Ag<sub>4</sub>Zn<sub>2</sub>Si<sub>2</sub>Se<sub>3</sub>S<sub>5</sub> (space group #1), +4.5% uniaxial strain along [100], other dimensions held / r2SCAN / energy relative to the unstrained cell 14.94 meV/atom / uniaxial stress, positive in tension 4.675 GPa